DFT results

O_N substitutional at a three-Ga-backed N dangling-bond site near a SiO<sub>2</sub>/polar-face Al<sub>0.25</sub>Ga<sub>0.75</sub>N interface, 1.1 Å from the SiO<sub>2</sub>/N-face Al<sub>0.25</sub>Ga<sub>0.75</sub>N(000-1) interface (interface 2), on the Al<sub>0.25</sub>Ga<sub>0.75</sub>N side by HISS (remark: one site in one model; not checked against measurements) => passivation reaction energy (negative if exothermic) exchanging atoms with O2 molecules and N2 molecules (Fermi level at mid-gap of Al0.25Ga0.75N) -4.43 eV
O-substituted N dangling bond (two Si and one Ga back-bond) near the interface of Si<sub>3</sub>N<sub>4</sub> grown on the polar faces of GaN, interface 1, GaN (0001) (Ga face)/amorphous Si<sub>3</sub>N<sub>4</sub>, d = 1.3 Å into the Si<sub>3</sub>N<sub>4</sub> by r2SCAN (remark: one site in one model; not checked against measurements) => passivation reaction energy (negative if exothermic) exchanging atoms with O2 molecules and N2 molecules (Fermi level at mid-gap of GaN) -3.22 eV